Simulation summary

We ran TASK on AuSn (001) (Pnma) (11.1-Å-thick slab) and found that its density of states within about 0.4 eV of the Fermi level is 0.410 states/eV per atom. When Si substituting for Al (next to 3 Al, 3 Co, 3 Cu and 2 Ir) in IrCo2Cu2Al5 (C2/m) (1 in 15) is calculated with HSE, the density of states within about 0.4 eV of the Fermi level is 0.300 states/eV per atom. When H(i)[0] in CaY2Ag6 (P6/mmm) (27-atom supercell) is calculated with OFR2, the density of states within about 0.4 eV of the Fermi level is 0.555 states/eV per atom. We ran HSE on Nb(Sc) in ScB4 (P4/mbm) (1 of 8 replaced) and found that its density of states within about 0.4 eV of the Fermi level is 0.111 states/eV per atom. We ran r²SCAN on Mn(Ni)[0] in Mg2MnNi3 (P63/mmc) (36-atom supercell) and found that its density of states within about 0.4 eV of the Fermi level is 0.552 states/eV per atom, its spin polarisation near the Fermi level is -4.17 %, its net spin moment of the cell is 27.34 μB and its largest spin moment on one atom is 3.556 μB. We ran PBEsol+SOC on Fe5GaP (P4/mmm) and found that its density of states within about 0.4 eV of the Fermi level is 0.848 states/eV per atom, its largest spin moment on one atom is 2.286 μB and its largest orbital moment on one atom, in size is 0.069 μB. We ran HISS on NbMo2Ir (Ama2) and found that its density of states within about 0.4 eV of the Fermi level is 0.697 states/eV per atom. We ran DFT-LDA on P(i)[0] in Ca4GaP (P4/mmm) (24-atom supercell) and found that its density of states within about 0.4 eV of the Fermi level is 0.385 states/eV per atom. When RuNiSi (P3m1) is calculated with HSE, the density of states within about 0.4 eV of the Fermi level is 0.399 states/eV per atom. We ran optPBE-vdW on V(Co)[0] (next to 8 Co and 4 Fe) in FeCo2Pt (P4mm) (32-atom supercell) and found that its density of states within about 0.4 eV of the Fermi level is 1.056 states/eV per atom, its spin polarisation near the Fermi level is -48.77 %, its net spin moment of the cell is 48.72 μB and its largest spin moment on one atom is 2.732 μB. When Zr substituting for W in WAlO4 (Cmmm) (1 in 4) is calculated with SCAN+rVV10 (remark: doubtful: the cells may differ in a second way, such as a distortion that only some of them made, so their differences needn't come from the stated change), the density of states within about 0.4 eV of the Fermi level is 0.004 states/eV per atom. When ordered Y6PbAs3.5Sb3.5 (P-1) (two solute atoms near each other) is calculated with optB88-vdW, the density of states within about 0.4 eV of the Fermi level is 0.301 states/eV per atom. When Pb substituting for Al (site 3 of 3) in CuAl5 (P-3m1) (1 in 20) is calculated with rSCAN, the density of states within about 0.4 eV of the Fermi level is 0.366 states/eV per atom. We ran WC on Hf3NbAl2C2 (P3m1) and found that its density of states within about 0.4 eV of the Fermi level is 0.343 states/eV per atom. When Ir(Co)[0] in W2IrCo (P4/mmm) (32-atom supercell) is calculated with GGA-PBEsol, the density of states within about 0.4 eV of the Fermi level is 0.579 states/eV per atom. When Ge2BiInTe5 (P3m1) is calculated with r2SCAN+SOC, the density of states within about 0.4 eV of the Fermi level is 0.284 states/eV per atom. When Ga(Al) in PdNi4AlP (P4/mmm) (1 of 4 replaced) is calculated with GGA-PBEsol, the density of states within about 0.4 eV of the Fermi level is 0.303 states/eV per atom. When Ti8C3N2 (C2/m) is calculated with DFT-LDA, the density of states within about 0.4 eV of the Fermi level is 0.483 states/eV per atom. We ran r2SCAN+D3(BJ) on Ta2CSeTe (P3m1) and found that its density of states within about 0.4 eV of the Fermi level is 0.209 states/eV per atom. We ran GGA-PBEsol on NiPt7Al4 (Pm) and found that its density of states within about 0.4 eV of the Fermi level is 0.426 states/eV per atom and its energy of mixing from Ni2Al and Pt2Al in the Pnma structure is -10.72 meV/atom. We ran r²SCAN on CaZn2GaSi (I-4m2) and found that its density of states within about 0.4 eV of the Fermi level is 0.231 states/eV per atom. We ran OFR2 on Ni(i)[0] in RuNiAl12 (Amm2) (28-atom supercell) and found that its density of states within about 0.4 eV of the Fermi level is 0.390 states/eV per atom. We ran r²SCAN on V(Se)[0] (next to 1 Sn and 2 Ta) in a sheet of TaSn2Se6 (27-atom supercell) and found that its density of states within about 0.4 eV of the Fermi level is 0.283 states/eV per atom. When Nb(Ta) (14-fold site) in Zr2Ta3Ge4 (P21/c) (1 of 12 replaced) is calculated with r²SCAN, the density of states within about 0.4 eV of the Fermi level is 0.352 states/eV per atom.